DFT results

compound & symmetry & case & theory & work function [eV] \\
\hline
YCoSb2 & P4/nmm & (100) surface, 8.5 Å film & DFT (LDA) & 4.20 \\